Simulation summary

Task: estimate the r2SCAN meta-GGA result for a-Ti$_{0.50}$(Si,Ge)0.50/Si$_{0.5}$Ge$_{0.5}$ interface model 1 with B_Ge in plane 4 (site 3, first shell of 2 Ge and 2 Si).
Answer: volume added by the dopant -12.2 Å³, energy left once the dopant is taken out 0.00046 eV and volume change left once the dopant is taken out, in size 0.026 Å³

Task: estimate the r2SCAN meta-GGA result for Ga substituting for Si in atomic plane 3 of the interface between amorphous Ti$_{0.62}$(Si,Ge)0.38 and Si$_{0.5}$Ge$_{0.5}$ (site 1, coordinated by 2 Ge and 2 Si, sample 1).
Answer: volume added by the dopant 1.55 Å³, energy left once the dopant is taken out 9e-05 eV and volume change left once the dopant is taken out, in size 0.029 Å³

Task: estimate the r2SCAN meta-GGA result for B substituting for Si in atomic layer 1 of the interface between amorphous Ti$_{0.50}$Si$_{0.50}$ and Si (site 1, coordinated by 3 Ti and 3 Si, sample 11).
Answer: volume added by the dopant -21.3 Å³, energy left once the dopant is taken out 0.00060 eV and volume change left once the dopant is taken out, in size 0.025 Å³

Task: estimate the r2SCAN meta-GGA result for the aluminum atom replacing silicon at film site 1, with 2 titanium and 2 silicon neighbours, in wide sample 9 of an amorphous Ti$_{0.50}$Si$_{0.50}$ contact to silicon.
Answer: volume added by the dopant 2.66 Å³, energy left once the dopant is taken out 0.00066 eV and volume change left once the dopant is taken out, in size 0.035 Å³

Q: What does r2SCAN meta-GGA give for a-Ti$_{0.50}$(Si,Ge)0.50/Si$_{0.5}$Ge$_{0.5}$ interface model 1 with Al_Ge in plane 4 (site 3, first shell of 2 Ge and 2 Si)?
A: The volume added by the dopant is 0.699 Å³, the energy left once the dopant is taken out is 0.00071 eV and the volume change left once the dopant is taken out, in size is 0.14 Å³.

Task: estimate the r2SCAN meta-GGA result for S_Si in layer 1 of the a-Ti$_{0.50}$(Si,Ge)0.50/Si$_{0.5}$Ge$_{0.5}$ contact (wide sample 3, site 3, coordination: 2 Ti, 2 Ge, 1 Si).
Answer: volume added by the dopant 4.07 Å³, energy left once the dopant is taken out -0.00026 eV and volume change left once the dopant is taken out, in size 0.045 Å³

Task: estimate the r2SCAN meta-GGA result for the As-on-Si defect in atomic layer 2 (site 4, next to 4 Si atoms) of the Si/amorphous Mo$_{0.33}$Si$_{0.67}$ junction, sample 2.
Answer: volume added by the dopant 5.36 Å³, energy left once the dopant is taken out -0.019 eV and volume change left once the dopant is taken out, in size 2.3 Å³

Task: estimate the r2SCAN meta-GGA result for Se for Ge in plane 4 (site 5, with 2 Ge and 2 Si as neighbours) at a contact of amorphous Ti0.50(Si,Ge)0.50 on Si0.5Ge0.5, wide sample 4.
Answer: volume added by the dopant 7.87 Å³, energy left once the dopant is taken out -0.00030 eV and volume change left once the dopant is taken out, in size 0.091 Å³

Task: estimate the r2SCAN meta-GGA result for interstitial Sn in the amorphous film of an a-Ti$_{0.50}$Si$_{0.50}$/Si contact (site 2, 3 Ti and 6 Si neighbors, wide sample 7).
Answer: volume added by the dopant 22.1 Å³, energy left once the dopant is taken out 0.0014 eV and volume change left once the dopant is taken out, in size 0.044 Å³

Q: What does r2SCAN meta-GGA give for As substituting for Si in plane 4 (site 6, 4 Si neighbors) at the a-Ti$_{0.50}$Si$_{0.50}$/Si interface, wide sample 6?
A: The volume added by the dopant is 1.19 Å³, the energy left once the dopant is taken out is 0.00082 eV and the volume change left once the dopant is taken out, in size is 0.22 Å³.

Q: What does r2SCAN meta-GGA give for sample 17 of the junction between amorphous Ti$_{0.50}$Si$_{0.50}$ and the underlying Si with one P atom in an interstice of the film (site 3, coordination shell of 4 Ti and 4 Si)?
A: The volume added by the dopant is 11.6 Å³, the energy left once the dopant is taken out is 0.00021 eV and the volume change left once the dopant is taken out, in size is 0.069 Å³.

Task: estimate the r2SCAN meta-GGA result for In for Si in the film (site 1, with 4 Co and 2 Si as neighbours) at a contact of amorphous Co0.50Si0.50 on Si, sample 1.
Answer: volume added by the dopant -2.38 Å³, energy left once the dopant is taken out 0.15 eV and volume change left once the dopant is taken out, in size 8.2 Å³

Task: estimate the r2SCAN meta-GGA result for P substituting for Ge in the amorphous Ti$_{0.62}$(Si,Ge)0.38 contact film on Si$_{0.5}$Ge$_{0.5}$ (site 9, 9 Ti neighbors, sample 1).
Answer: volume added by the dopant -1.81 Å³, energy left once the dopant is taken out 0.00072 eV and volume change left once the dopant is taken out, in size 0.39 Å³

Task: estimate the r2SCAN meta-GGA result for Sn for Si in plane 2 (site 1, with 1 Ge and 3 Si as neighbours) at a contact of amorphous Ti0.50(Si,Ge)0.50 on Si0.5Ge0.5, sample 13.
Answer: volume added by the dopant 7.38 Å³, energy left once the dopant is taken out 0.00048 eV and volume change left once the dopant is taken out, in size 0.029 Å³

Task: estimate the r2SCAN meta-GGA result for a-Ti$_{0.50}$(Si,Ge)0.50/Si$_{0.5}$Ge$_{0.5}$ contact sample 4 with In incorporated on Ge site 2 (layer 1, neighbouring atoms: 2 Ti, 2 Ge, 2 Si).
Answer: volume added by the dopant 5.94 Å³, energy left once the dopant is taken out 0.00050 eV and volume change left once the dopant is taken out, in size 0.050 Å³

Q: What does r2SCAN meta-GGA give for a-Ti$_{0.62}$(Si,Ge)0.38/Si$_{0.5}$Ge$_{0.5}$ interface model 1 with C_Ge in plane 3 (site 3, first shell of 2 Ge and 2 Si)?
A: The volume added by the dopant is -16.7 Å³, the energy left once the dopant is taken out is 0.00069 eV and the volume change left once the dopant is taken out, in size is 0.34 Å³.